{"formula": "bimolecular gas-phase abstraction [Ni(dmap)2] + H → [Ni(CH₃N(CH₃)CH₂C(CH₃)O)(dmap)] + H₂", "case": "dmap: 1-dimethylamino-2-propoxide", "xc": "PBE0-D3(BJ)//ωB97X-D3(BJ)", "remark": "the same calculation in ωB97M-V missed its lab check on transition metals' reaction enthalpies", "enthalpy of reaction at 298 K [kJ/mol]": -84.5}
{"formula": "Cu(CF3C(O)CC(CF3)O)(hfac) adsorbed on Cu(111)", "case": "hfac: hexafluoroacetylacetonate", "xc": "rev-vdW-DF2", "net Bader charge of the adsorbate [e]": -1.26, "ΔWF on adsorption, 1.41 nm² per adsorbate [eV]": 0.57, "upper end of the adsorbate's harmonic vibrational spectrum [cm^-1]": 3132}
{"formula": "amorphous Ga₂O₃ (a-Ga₂O₃)", "case": "Ga atom (bonded to 4 O at 1.81 to 1.94 Å), quenched sample no. 3, free of defects", "xc": "LAK on r2SCAN geometries", "remark": "such values missed their lab check; a learned potential made the glass", "C_Q(⁷¹Ga) [MHz]": 22.5}
{"formula": "silyl-transfer reaction TaI₅ + SiH₂Cl₂ → Ta(SiHCl₂)I₄ + HI in the gas phase", "xc": "ωB97X-D3(BJ)", "Δ‡S at 298 K and 1 bar (singlet PES, referenced to separated reactants) [J/(mol K)]": -180.8, "ZPE contribution to ΔH‡ relative to the separated reactants on the singlet surface [kJ/mol]": -3.3}
{"formula": "clean TiN(100) surface", "case": "surface Ti atom (bonded to 5 N, and to N of the adsorbate; level with the adsorbate-free surface's top heavy atom; one of 3 alike) beside intact adsorbed Ta(NMe2)5, 0.86 nm⁻² coverage", "xc": "r2SCAN+rVV10", "shortest Ti–N bond length [Å]": 2.11, "maximum bond distance r_max(Ti–N) [Å]": 2.16, "substrate–adsorbate bond distance d(Ti–N) [Å]": 2.28}
{"formula": "interstitial F at the Si-terminated CoSi₂(111) ∥ Ta-terminated WC-prototype TaN(0001) coincidence interface", "case": "Γ = 1/0.86 atoms/nm², 7:12 interface supercell, twisted by 10.9°, TaN lattice strained -2.2% and -2.2%", "xc": "DFT (r2SCAN)", "remark": "not checked against measurements; an idealized interface, with no sites tried inside the TaN", "segregation energy of the most favorable segregation site, with respect to an interstitial site in bulk CoSi₂ (negative for binding) [eV]": -2.19}
{"formula": "monoclinic hafnium oxide", "case": "Vac_{O}, charge -2, spin 1, on the O site with 4 Hf at a mean 2.20 Å, about C1 symmetry, nucleus: Hf with 6 O at 2.06 to 2.28 Å, 3.86 Å from the atom with the most spin", "xc": "DD-PBE0 on HSE06 geometries", "remark": "hardly checked against measurements for such a metal; the ground state is unsure; the orbital term is left out, and may be large; the isotropic part lacks core polarization", "¹⁷⁷Hf isotropic hyperfine parameter a_iso [MHz]": 22.3, "¹⁷⁷Hf anisotropic hyperfine parameter b (A∥ = a + 2b) [MHz]": 2.52}
{"formula": "GaAl7N8", "sg": "Cm", "case": "interstitial W, an ordered alloy", "xc": "r2SCAN with HSE06 band edges", "remark": "a lower state may be missing; a charge may not be stable", "most positive stable charge state [e]": 5, "lowest stable charge state q [e]": -2}